DFT results

| formula | space group | system | method | remark | result |
|---|---|---|---|---|---|
| cubic aluminum arsenide | - | vanadium on the Al site | HSE06 | this method missed its lab check on levels | no-phonon line energy for hole trapping by the defect in charge state -1 1.66 eV; Franck–Condon shift for hole capture at charge -1 0.21 eV; average vibrational quantum for hole capture by a center of charge -1 36 meV; Huang–Rhys factor (lower bound) for hole capture in the -1 charge state 5.9; classical hole capture barrier (q = -1) 2.49 eV; PL peak position for radiative hole capture by the -1 charge state 1.45 eV |
| an isolated pair of neutral Ga and Lu atoms | - | lowest electronic state found, relative to the separate atoms | scalar-relativistic MP2 | not checked against measurements | interatomic potential at 1.6 Å 12.64 eV; interatomic potential at 2 Å 1.805 eV; interatomic potential at 2.2 Å -0.243 eV; interatomic potential at 2.4 Å -1.044 eV |
| the reaction CHCO* → CHC* + O* on Rh(111) precovered with 6.0 O per nm² | - | 1.01 nm² cell | r2SCAN+rVV10//rev-vdW-DF2 | the same calculation in rev-vdW-DF2 missed its lab check on clean surfaces' barriers; the barrier may be too high, as the path starts above the reactants' lowest state; the layer rearranges into a higher form than its reference, and a lower one may exist; the slab's lower magnetic state isn't used | reaction barrier measured from the adsorbed reactant 2.56 eV; reverse Ea relative to isolated adsorbed products 1.73 eV; TS energy shift, covered minus clean surface, gas-referenced 1.28 eV |
| hydroxylated alpha-Al2O3 (0001) carrying 15.3 × 10¹⁴ bridging OH/cm² | - | band of the O-H stretch of OH bonded to two Al (the higher in wavenumber of 2 such; 2 modes per cell) at the reacting site before the step O-H* + O-HfCl3* → (O)2HfCl2* + HCl (earlier: HfCl4 binds at O-H and loses Cl as HCl), 1.4 nm² supercell | PBEsol | such values missed their lab check in r2SCAN+rVV10 | harmonic freq. (intensity-weighted avg.) 3756 cm-1 |
| (La, F)-codoped Pbcn Hf0.5Zr0.5O2 with 12.5% of the cations replaced by La and 6.25% of the anions by F | - | cell and ions relaxed to zero stress, single Hf14Zr14La4O60F4 SQS cell | r2SCAN+rVV10 | - | effective coordination number of fluorine 2.7; average bond distance of F to its bonded neighbors 2.302 Å; effective coordination number of oxygen 2.9; average bond distance of O to its bonded neighbors 2.117 Å |
| an isolated pair of neutral O and Ne atoms | - | lowest electronic state found, spin-unrestricted | scalar-relativistic ωB97M-V | unlike r2SCAN's | number of excess majority-spin electrons at a distance of 0.45 Å 2; number of excess majority-spin electrons at a distance of 1.5 Å 0.00 |
| wurtzite aluminum nitride | No. 186 | As_N defect, ground-state structure at each charge state q | r2SCAN | not checked against measurements | algebraically smallest eigenvalue of Pij, the elastic dipole tensor, in the +1 charge state with EF at the valence-band edge (positive if the crystal expands) 20.9 eV; intermediate principal value of the elastic dipole tensor (positive = expansive) for charge state +1, Fermi level at the VBM 22.5 eV; largest eigenvalue of the defect force-dipole tensor at charge +1, with the Fermi level at the valence band edge (positive when the defect expands the lattice) 22.5 eV |
| reaction CH3CH2CH3(a) → CH3CH2CH2(a) + H(a) on δ-Ni2Si(100), Ni termination, b < a < c axis convention | - | - | r2SCAN+rVV10//rev-vdW-DF2 | not checked against measurements | ΔE of reaction with adsorbates at infinite separation 0.38 eV |
| low-density amorphous structure of InGaZnO4 at 5.53 grams per cubic centimetre | - | In atom (neighbours O at 2.10, 2.11, 2.11, 2.19 and 2.21 Å; nearest metal Ga at 3.12 Å; 5.01 Å from the defect) at an O vacancy (charge +1; the missing O was bonded to 3 In and 1 Ga; nearest metals In at 1.7 Å, Ga at 2.0 Å, In at 2.5 Å, In at 2.5 Å and Zn at 3.3 Å) | LAK on r2SCAN geometries | not checked against measurements; a learned potential made the glass; the isotropic part lacks core polarization; this form is never the stable one in HSE06 | ¹¹⁵In hyperfine tensor average (Axx + Ayy + Azz)/3 125 MHz; weakest principal hyperfine coupling to the indium-115 nucleus 122 MHz; second-strongest principal hyperfine coupling to the indium-115 nucleus 122 MHz; largest-magnitude principal value of the ¹¹⁵In hyperfine tensor 132 MHz |
| reaction Al(C2H5)2(EtCp)* → Al(C2H5)2* + (EtCp)* on Al/Ni-terminated NiAl(110) | - | - | RPBE//rev-vdW-DF2 | only an estimate, as no saddle converged | transition-state level on the energy profile, with the gas-phase reactant as zero 1.09 eV |
| initially clean Ge(100)-p(2×2) with buckled dimers after adsorption of 4.7 H atoms per nm² | - | removal of one surface atom as GeH4(g), surface unit cell of 1.28 nm² | rev-vdW-DF2//r2SCAN+rVV10 | not checked against measurements; an upper bound | ΔE_removal at the most favorable site found, with any ligands drawn from the surface 3.38 eV |
| gaseous TiCl(OH)⁺ | - | doublet, cation of: chloro(hydroxo)titanium | ωB97X-D3(BJ) | - | harmonic wavenumber of normal mode 1 of 6 in order of increasing frequency 98 cm-1; harmonic wavenumber of normal mode 2 of 6 in order of increasing frequency 432 cm-1; harmonic wavenumber of normal mode 3 of 6 in order of increasing frequency 479 cm-1; harmonic wavenumber of normal mode 4 of 6 in order of increasing frequency 514 cm-1; harmonic wavenumber of normal mode 5 of 6 in order of increasing frequency 897 cm-1; harmonic wavenumber of normal mode 6 of 6 in order of increasing frequency 3846 cm-1 |